According to DFT (r2SCAN), Zr4In2AlGa [#65] has a cell volume per atom of 20.5 Å³ per atom.